(110) LaZnAl surface [Pnma], 7.9 Å thick by r2SCAN+SOC => calculated bandgap energy 0.00 eV
(11-20) CsO3Cl surface [R3m], 6.3 Å thick by HSE06@PBE => calculated bandgap energy 6.53 eV